First-principles data

Task: estimate the RPBE result for H diffusion along the Σ5 (310)[001] symmetric tilt grain boundary in bcc W (remark: the same calculation in r2SCAN missed its lab check).
Answer: segregation energy from its most stable site in bulk W (negative if bound) -1.00 eV

Task: estimate the RPBE-D3//r2SCAN+rVV10 result for CO adsorbed on graphite(0001) (coverage 0.77 per nm², intact).
Answer: adsorption energy (negative if bound) -0.14 eV